Simulation summary

With r2SCAN on r2SCAN+rVV10 geometries, we obtain for a surface Mg atom (bonded to 5 O, and to F of the adsorbate; 0.1 Å above the adsorbate-free surface's top heavy atom; one of 4 alike) beside intact adsorbed MoF6 on bare, unpassivated (100) MgO (adsorbed at a surface density of 0.71 × 10¹⁴ per cm²) (remark: a bond of the surface opens) a Bader charge of Mg (ground state) of 1.68 e and a Bader charge of Mg (with the core hole, counting its charge) of 2.30 e. Calculations on interstitial Mg in amorphous Ni60Nb40 (inserted into the largest voids, then relaxed, average over sites) with r2SCAN (remark: a learned potential made the glass) yield a Bader charge of Mg (at the easiest hop's saddle) of 1.52 e, a Bader volume of Mg (at the easiest hop's saddle) of 5.2 Å³, a magnetic moment of Mg (at the easiest hop's saddle) of 0 μB and a distance from Mg to its nearest atom (at the easiest hop's saddle) of 2.31 Å.